DFT results

At the HSE06 level, monoclinic Sc4AsTe3Se [Cm] shows a formation energy of -1.5 eV per atom. At the MACE-MPA-0 (machine-learned potential) level, monoclinic MgLa2ZrO6 [P2_1/c] shows a formation energy of -3.5 eV per atom. According to WC, orthorhombic In2Al3As4Sb [Imm2] (remark: doubtful: it includes the strain energy of another functional's geometry) has a formation energy of -0.3 eV per atom. According to r2SCAN+D3(BJ), trigonal Hf2ZrS3Se3 [P31m] has a formation energy of -1.7 eV per atom. At the HSE06 level, monoclinic NbW2S3Te3 [Cm] (remark: doubtful: it includes the strain energy of another functional's geometry) shows a formation energy of -0.6 eV per atom. According to r2SCAN+rVV10, orthorhombic CoZnSn [Ama2] (remark: doubtful: a missing or small moment may come from starting with too little spin, or none) has a formation energy of 0.0 eV per atom. According to BEEF-vdW, monoclinic Al5GaSi6P6 [Cm] has a formation energy of -0.4 eV per atom. According to PBEsol, orthorhombic Sc2Te3 [Immm] has a formation energy of -1.2 eV per atom. At the PBEsol level, tetragonal NbN [I4_1md] shows a formation energy of -1.3 eV per atom. As measured, NbN (hexagonal) has a formation enthalpy of -56.8 kcal/mol. At the r²SCAN level, hexagonal TaFeAs [P-62m] (remark: doubtful: it relaxed to a cell whose proportions differ from the given one's by over 8%) shows a formation energy of -0.3 eV per atom. According to BEEF-vdW, tetragonal MoRuAl [I4mm] (remark: doubtful: it includes the strain energy of another functional's geometry) has a formation energy of -0.4 eV per atom. At the LDA level, cubic Tl2MnCl6 [Fm-3m] shows a formation energy of -1.1 eV per atom.